First-principles data

compound & theory & remark & result \\
\hline
InN(11-20)/Ba$_2$ZnSb$_2$(110) junction & r²SCAN+rVV10 & - & work of separation 0.83 J m⁻²; d$_{min}$ (film–substrate) 2.71 angstrom; interface dipole barrier 2.11 eV \\
Fm-3m NbN(100) on P-4m2 Ga2AsP(100) [zincblende (110)] & r²SCAN+rVV10 with HSE06 band edges & this method failed a lab check: a barrier's change between two metals on one substrate & n-type barrier height 1.33 eV; p-type barrier height 0.43 eV \\
YPtSb(110)/cubic CdS(110) junction & r²SCAN+rVV10 & - & work of separation 1.13 J m⁻²; d$_{min}$ (film–substrate) 2.57 angstrom; interface dipole barrier -0.90 eV \\
Cu$_2$As contact on diamond(111) & r2SCAN & - & interfacial energy 3.21 J m⁻² \\
ZrIr3 on Ga2AsSb(001) & r²SCAN with HSE06 band edges & this method failed its lab check & n-type barrier height 0.20 eV; p-type barrier height 0.21 eV \\
Pb$_{0.5}$Sr$_{0.5}$ZrO$_3$–BaSn$_{0.25}$Hf$_{0.75}$O$_3$ heterointerface, (001) orientation, at the in-plane lattice constant of LaScO$_3$ & a dielectric-dependent hybrid with spin–orbit coupling & this method failed a lab check: barrier for electrons & conduction band lineup (BaSn0.25Hf0.75O3 measured from Pb0.5Sr0.5ZrO3) 0.763 eV \\
P63/mmc Pt2B(0001) on Fm-3m Mg2Si(111) & r²SCAN+rVV10 & this method failed a lab check: work of separation & work of separation 2.32 J m⁻² \\
a-Be$_{0.9}$Ti$_{0.1}$O$_{1.1}$ deposited on Si & r2SCAN & a learned potential made the glass; this method failed its lab check & dielectric film density 2.535 g/cc; gate dielectric optical permittivity ε$_{opt}$ 2.956 \\
ErGa$_2$ contact on 3C-SiC(110) & r2SCAN & - & interfacial energy 2.04 J m⁻² \\
CoGa on CdZnTe2(001) & r2SCAN & - & interfacial energy 0.77 J m⁻² \\
Ta$_2$N(0001)/BaPd(010) junction & r²SCAN+rVV10 & - & work of separation 2.07 J m⁻²; d$_{min}$ (film–substrate) 2.53 angstrom; contact potential 2.75 eV \\
P4/nmm SmSF(001) on P-4m2 InGaAs2(001) [zincblende (100)] & r²SCAN+rVV10 with HSE06 band edges & 4f levels left out & valence band lineup (SmSF measured from InGaAs$_2$) -2.09 eV; conduction band lineup (SmSF measured from InGaAs$_2$) -0.61 eV \\